Calculated properties

| Formula | Space group | Theory | Result |
|---|---|---|---|
| TaNb4In | C2/m | r2SCAN | volume per atom 18.7 Å³ per atom |
| Tl2Rh2SnO6 | C2/m | r2SCAN shifted to the HSE06 gap | static index of refraction (electronic only) 2.55; electronic contribution to the dielectric constant 6.51; refractive index n (λ = 589 nm) 2.86; long-wavelength Δn 0.306; 589 nm birefringence 0.499; direct optical absorption onset E_onset at 1 μm⁻¹ 2.16 eV |
| YAu2Zn2Ga2 | R-3m | r2SCAN | resistivity–mean free path product along the worst axis 19.6 ×10⁻¹⁶ Ω m² |
| La2Pd4GaAl | P-3m1 | r2SCAN | reflection dip wavelength λ_dip 480 nm; reflectance at the dip 35 % |